DFT results

Calculations on the complex formed by a F-on-O substitution and a Cl-on-O substitution (FO–ClO) in α-aluminium oxide (charge +1, spin 1/2, about C1 symmetry, nucleus: O with 4 Al at 1.87 to 1.99 Å, 3.9 Å from the atom with the most spin) with PBEsol on HSE06 geometries (remark: this charge is never the stable one) yield an isotropic part of the ¹⁷O hyperfine tensor of -41.4 MHz, an anisotropic part b of the ¹⁷O hyperfine interaction (A∥ = a_iso + 2b) of -2.18 MHz and a spin density integrated over the atom's Voronoi cell of 0.023 electrons.
With DFT-HSE06, we obtain for Ta on Hf's site next to Zr on Hf's site in HfO2 (Pca21) (charge -1, spin 1, about C1 symmetry, nucleus: O with 2 Hf at 2.03 to 2.10 Å and 1 Zr at 2.16 Å, 3.56 Å from the atom with the most spin) (remark: the electron may be partly the host's own) an isotropic part of the ¹⁷O hyperfine tensor of -5.59 MHz, an anisotropic part b of the ¹⁷O hyperfine interaction (A∥ = a_iso + 2b) of -1.23 MHz, a ¹⁷O quadrupolar coupling constant C_Q of 1.66 MHz, an asymmetry of the EFG tensor of 0.56, a spin density integrated over the atom's Voronoi cell of 0.029 electrons and a s-projected spin magnetization within the atom's PAW sphere of 0.001 electrons.